Simulation summary

Mo2SiGe3 (Cm), (010) surface, 4.9 Å film by r2SCAN -> average nearest-neighbor distance 2.495 angstrom, film thickness (nucleus to nucleus) 3.701 angstrom, separation of the closest pair of atoms 2.329 angstrom
Hg4CdSSe4 (Imm2, #44) by PBEsol -> softest optical mode frequency at q = 0 (negative if unstable) 18.17 1/cm
AlPtLa2 (R3m, #160) by HSE12 -> near-Fermi-level density of states (DOS, window half-width ≈ 0.2 eV) 0.700 states/eV per atom, Fermi-surface average of vF 3.713 10⁵ m/s
HfMn2P2 (I4/mmm) by r2SCAN+rVV10 (remark: doubtful: it includes the strain energy of another functional's geometry) -> heat of formation -0.7 eV atom⁻¹
Au2Nb3 (I4/mmm, #139), Ga substituting for Au, 1 in 10 by HSE06 -> substitution energy E_sub -0.2 eV
ZrHf2C3(110) surface (I4/mmm, #139), 4.6 Å film by vdW-DF3-opt2 (remark: doubtful) -> WF 3.4 eV
Ag3Au2 (R-3m, #166) by HSE06 (remark: doubtful: it includes the strain energy of another functional's geometry) -> heat of formation 0.0 eV atom⁻¹
Al2O3 (P21/c), (010) surface, 12.0 Å film by r2SCAN -> surface energy γ 1.3 J/m^2; vs experimental value: Al2O3 (phase not stated): mean surface energy = 0.905 J/m² (polycrystal)